DFT results

We ran PBEsol on the (100) surface of VNbO4 in Imm2 (7.9 Å film) and found that its mean NN distance is 1.835 Å, its slab thickness d between the centres of the outermost atoms is 6.288 Å and its closest atom–atom distance is 1.803 Å.

When Ta3Nb2C5(010) surface in Immm (6.7 Å thick film) is calculated with PBEsol, the mean NN distance is 2.150 Å, the slab thickness d between the centres of the outermost atoms is 4.625 Å and the closest atom–atom distance is 2.071 Å.

When Ge2STe(010) surface in Cm (8.1 Å thick film) is calculated with PBE, the mean NN distance is 2.518 Å, the slab thickness d between the centres of the outermost atoms is 6.364 Å and the closest atom–atom distance is 2.369 Å.

We ran PBEsol on hcp palladium(0001) surface in P63/mmc (9.1 Å thick film) and found that its mean NN distance is 2.725 Å, its slab thickness d between the centres of the outermost atoms is 6.816 Å and its closest atom–atom distance is 2.725 Å.

When the (100) surface of In3As2Sb in I-4m2 (4.4 Å film) is calculated with PBEsol, the mean NN distance is 2.624 Å, the slab thickness d between the centres of the outermost atoms is 3.625 Å and the closest atom–atom distance is 2.579 Å.

We ran PBEsol on the (010) surface of Sb2SeTe2 in C2/m (8.4 Å film) and found that its mean NN distance is 2.716 Å, its slab thickness d between the centres of the outermost atoms is 6.425 Å and its closest atom–atom distance is 2.590 Å.

We ran r2SCAN on Al2NP(11-20) surface in P3m1 (8.7 Å thick film) and found that its mean NN distance is 1.973 Å, its slab thickness d between the centres of the outermost atoms is 7.999 Å and its closest atom–atom distance is 1.797 Å.

We ran PBE on ScCdInO4(11-20) surface in R3m (3.5 Å thick film) and found that its mean NN distance is 2.067 Å, its slab thickness d between the centres of the outermost atoms is 2.535 Å and its closest atom–atom distance is 1.947 Å.

When Mo2CoS4(100) surface in C2/m (11.3 Å thick film) is calculated with PBE, the mean NN distance is 2.280 Å, the slab thickness d between the centres of the outermost atoms is 10.29 Å and the closest atom–atom distance is 2.204 Å.

We ran r2SCAN on Si3C2Ge(100) surface in I-4m2 (8.1 Å thick film) and found that its mean NN distance is 1.948 Å, its slab thickness d between the centres of the outermost atoms is 8.025 Å and its closest atom–atom distance is 1.806 Å.

We ran PBEsol on PdAu(11-20) surface in R-3m (9.9 Å thick film) and found that its mean NN distance is 2.740 Å, its slab thickness d between the centres of the outermost atoms is 8.389 Å and its closest atom–atom distance is 2.697 Å.

We ran PBEsol on L12 Ni3Fe(111) surface (4.0 Å thick film) and found that its mean NN distance is 2.386 Å, its slab thickness d between the centres of the outermost atoms is 1.950 Å and its closest atom–atom distance is 2.386 Å.

When the (010) surface of MnCoP in Pnma (6.8 Å film) is calculated with PBEsol, the mean NN distance is 2.218 Å, the slab thickness d between the centres of the outermost atoms is 5.227 Å and the closest atom–atom distance is 2.141 Å.

We ran PBE+D3(BJ) on a 2D sheet of GaTeCl in Pnnm (layer count 1) and found that its mean NN distance is 2.362 Å, its vertical distance between the top and bottom atoms is 5.235 Å, its a-axis length is 4.109 Å and its b-axis lattice constant is 5.760 Å.

When HfSn2(0001) surface in P6222 (5.1 Å thick film) is calculated with PBEsol, the mean NN distance is 2.872 Å, the slab thickness d between the centres of the outermost atoms is 2.777 Å and the closest atom–atom distance is 2.872 Å.

We ran r2SCAN on RuGe(110) surface in Pm-3m (17.0 Å thick film) and found that its mean NN distance is 2.560 Å, its slab thickness d between the centres of the outermost atoms is 15.12 Å and its closest atom–atom distance is 2.488 Å.

When the (0001) surface of alpha-Al2O3 in R-3c (4.3 Å film) is calculated with PBEsol, the mean NN distance is 1.744 Å, the slab thickness d between the centres of the outermost atoms is 2.769 Å and the closest atom–atom distance is 1.707 Å.

We ran PBE on TiZrC2(110) surface in P4/mmm (6.8 Å thick film) and found that its mean NN distance is 2.203 Å, its slab thickness d between the centres of the outermost atoms is 4.596 Å and its closest atom–atom distance is 2.100 Å.

We ran r2SCAN+D3(BJ) on a sheet of NbZrS2Te2 in P2/m (1 layer) and found that its mean NN distance is 2.611 Å, its vertical distance between the top and bottom atoms is 3.837 Å, its a-axis length is 3.613 Å and its b-axis lattice constant is 6.351 Å.

We ran PBE+D3(BJ) on a 2D sheet of Hf2S3Se in Cm (2L) and found that its mean NN distance is 2.561 Å, its vertical distance between the top and bottom atoms is 8.993 Å and its avg. interlayer spacing is 5.900 Å.

When CsLiTeO4(100) surface in I-4 (15.1 Å thick film) is calculated with PBE, the mean NN distance is 2.027 Å, the slab thickness d between the centres of the outermost atoms is 14.40 Å and the closest atom–atom distance is 1.827 Å.

We ran PBEsol on PdNiGeSi(110) surface in Pmm2 (4.6 Å thick film) and found that its mean NN distance is 2.408 Å, its slab thickness d between the centres of the outermost atoms is 2.554 Å and its closest atom–atom distance is 2.362 Å.

When LiBi2(010) surface in Cmcm (7.6 Å thick film) is calculated with PBEsol, the mean NN distance is 3.007 Å, the slab thickness d between the centres of the outermost atoms is 5.866 Å and the closest atom–atom distance is 2.966 Å.

When a thin (110)-oriented layer of RuAl (ruthenium aluminide) (thickness ≈ 11 Å, Si substituted for the outermost Al) is calculated with PBE, the mean NN distance is 2.538 Å, the vertical distance between the top and bottom atoms is 8.442 Å and the distance from a substituted site to the nearest host atom in the film is 2.457 Å.